Computed values

copper (Cu) (Fm3̄m, #225), (111) cleavage through a layer of interstitial H, 1 H per primitive in-plane unit cell (planar density 18.09 × 10¹⁴ cm⁻²), electrically neutral cell, fracture plane between layers originally 2.06 Å apart by r2SCAN meta-GGA => change in the relaxed work of separation per H atom (its segregation energy from the crystal to the new surface, negative if it embrittles) -0.64 eV, relative change in the relaxed work of separation (from the pure crystal's) -58.6 %
substitutional O_C in the Ti₃AlC(001)-electrode/a-HfO₂/Ti₃AlC(001)-electrode stack, 6-fold Ti-coordinated site in the electrode, 2.0 Å from interface 1, 7.2×10¹³ cm⁻² by GGA-PBEsol (remark: one site in one model; the oxide holds a little charge at the Fermi level; only its sign was checked against measurements) => shift of the electron barrier (positive if the effective work function rises) -0.01 eV
free-standing rock-salt (Fm-3m) MgO(110) slab with 10 cation layers, uncovered surfaces by r2SCAN+rVV10 (remark: the same calculation in HSE06 missed its lab check; the k-mesh can miss a band edge) => ionisation energy (from the bulk band edge, mean of both faces) 5.81 eV
gas-phase dissociative electron attachment e⁻ + InCl3(PMe3) → InCl2(PMe3)⁻ + Cl by B2GP-PLYP-D3(BJ)//ωB97X-D3(BJ) (remark: not checked against measurements) => thermochemical threshold energy at 0 K 1.48 eV
bilayer of GaSe-type In2SSe (Se-In-In-S from the bottom) on InSe in AbbA CaaC stacking, bottom-up stacking notation, uppercase anions, strained into a commensurate 1×1 cell by DFT-LDA (remark: not checked against measurements) => calculated band gap 1.11 eV
wurtzite zinc(II) oxide (P6₃mc, #186), N_O–Cu_Zn complex, charge +2, spin 1, about Cs symmetry, nucleus: O with 4 Zn at 1.92 to 2.02 Å, 3.93 Å from the atom with the most spin by HSE06 hybrid DFT => quadrupole coupling eQVzz/h of ¹⁷O -0.47 MHz, field-gradient asymmetry η 0.28, net spin on the atom (in its Voronoi cell) 0.000 electrons
La-doped, O-deficient tetragonal Hf₀.₅Zr₀.₅O₂ (P42/nmc) with La on 6.25% of cation sites and compensating vacancies on 1.56% of O sites, epitaxially strained to the (111) plane of the polar phase at +3% biaxial strain, in its own lowest-energy orientation, single Hf₁₅Zr₁₅La₂O₆₃ SQS by r2SCAN+rVV10 (remark: this method missed its lab check; the tetragonal cell is distorted, and is tetragonal only on average) => mean static permittivity (at fixed strain) 32.8, static permittivity normal to the film (at fixed strain, with its fourfold axis at about 55° to the film's normal) 31.1, lowest principal static permittivity (at fixed strain) 24.3, middle principal static permittivity (at fixed strain) 32.3, highest principal static permittivity (at fixed strain) 41.8
gas-phase DEA reaction TiF₃Cl + e⁻ → TiF₂Cl⁻ + F by CCSD(T)//ωB97X-D3(BJ) (remark: not checked against measurements; a large triples correction; a ground state's spin is unsure) => thermochemical threshold energy at 0 K 4.33 eV
N dangling bond (backed by three Ga) near the interface of Si₃N₄ on the polar faces of GaN, 0.8 Å into the GaN from interface 2, the N face, (000-1), of GaN against Si3N4, total charge 0, reaction: N-H + H′2 → N-H′ + HH′ by r2SCAN+rVV10 (remark: one path at one site in one model; an end point may not be fully relaxed; more than one step, with one saddle converged; not checked against measurements) => energy of the transition state relative to the neutral passivated site alone and H2 in the gas 1.03 eV
CH3F adsorbed on Ru(0001), with a quarter layer of O in hcp hollows (2×2), coverage 0.99 per nm², intact by RPBE (remark: not checked against measurements) => adsorption energy (negative if bound) -0.06 eV
single Ag atom on freestanding monolayer 1H-TaS₂ with a V_Ta defect by rev-vdW-DF2 (remark: the same calculation in r2SCAN+rVV10 missed its lab check) => binding energy (at its deepest site, against the free atom, positive if bound) 3.70 eV, energy relative to the free atom (at the transition state for passing through) -2.71 eV, energy relative to bulk Ag (at its deepest site) -0.94 eV, energy relative to bulk Ag (at the transition state for passing through) 0.05 eV, energy relative to an adatom on the pristine sheet (at its deepest site) -1.67 eV, energy relative to an adatom on the pristine sheet (at the transition state for passing through) -0.69 eV
Ge dangling bond (backed by two Ge and one Si) with added H near the interface of SiO2 on relaxed Si0.25Ge0.75(001), 0.5 angstroms inside the Si₀.₂₅Ge₀.₇₅ from interface 2 by r2SCAN meta-GGA (remark: one site in one model; a lower structure may be missing; the same calculation in HSE06 missed its lab check) => binding energy (positive if bound) relative to interstitial H 8.6 Å into the Si0.25Ge0.75 (Fermi level at the VBM of Si0.25Ge0.75) 2.16 eV, binding energy (positive if bound) relative to interstitial H 8.6 Å into the Si0.25Ge0.75 (Fermi level at mid-gap of Si0.25Ge0.75) 2.15 eV, binding energy (positive if bound) relative to interstitial H 8.6 Å into the Si0.25Ge0.75 (Fermi level at the CBM of Si0.25Ge0.75) 1.68 eV